Calculated properties

Li2YO6I (R-3), (11-20) surface, 5.1 Å film by SG4 → VBM depth below vacuum 5.98 eV
ZrLa2CaO6 (R-3, No. 148), (11-20) surface plane, 6.0 Å thin film by DFT-LDA → VBM depth below vacuum 5.49 eV